formula & symmetry & method & volume [Å³/atom] \\
\hline
Sc₂Rh₂IrZn & P-3m1, No. 164 & DFT (r2SCAN) & 15.3 \\